Simulation summary

According to DFT-r2SCAN, MgZn2SSe2 (P3m1) has a calculated band gap of 0.36 eV.

According to SG4, SnSTe (I212121) (-3% uniaxial strain along [100]) has an energy relative to the unstrained cell of 1.619 meV/atom and a uniaxial stress, positive in tension of -0.509 GPa.

According to PET-OMAD-S (machine-learned potential), MoPt3 (P4/mmm) has a formation energy of -0.26 eV per atom.

At the DFT-r2SCAN level, Sc7InN8 (P4/mmm) shows a volume of 11.5 Å³ per atom.

At the DFT-r2SCAN level, SnHfO3 (R3m) (-1.5% biaxial strain parallel to (0001)) shows a lowest optical phonon at the zone centre (negative if imaginary) of 136.9 cm⁻¹, a mean electronic relative permittivity of 5.216, a long-wavelength refractive index (mean over directions) of 2.284 and a birefringence (extraordinary less ordinary index) of -0.081.

According to BEEF-vdW, Zr2Ge (I4/mcm) has a lowest optical phonon at the zone centre (negative if imaginary) of 127.2 cm⁻¹.

At the PET-MAD-S 1.6 (machine-learned potential) level, Mg6ZnCd3 (Cm) shows a highest zone-centre vibration of the computed cell of 295.1 cm⁻¹.

At the DFT-HSE06 level, HfZr2GeO8 (Cmm2) shows a calculated smallest direct gap of 4.088 eV.

At the DFT-r2SCAN level, Ru2NiAl3 (Cmmm) (same cell size and shape as Ru2PtAl3) shows a density of states within about 0.2 eV of the Fermi level of 0.251 states/eV per atom, a Drude plasma energy (mean over directions) of 4.792 eV and a resistivity times mean free path, ρλ (mean over directions) of 15.55 10⁻¹⁶ Ω m².

According to DFT-PBEsol, TiSi2C3 (P3m1) (remark: doubtful) has a hole mass (harmonic mean over directions) of 0.810 m_e.

At the N12 level, Zn4Se2STe (Cm) shows a hole mass (harmonic mean over directions) of 0.300 m_e and an energy of mixing from Zn4S3Te and Zn4Se3Te in the Cm structure of 6.222 meV/atom.

At the DFT-r2SCAN level, In2SeS (Pmn21) shows a lattice constant a of 4.051 Å, a lattice constant b of 4.801 Å, a lattice constant c of 10.85 Å, a density of 5.363 g/cm³ and a mean distance to the nearest neighbour of 2.568 Å.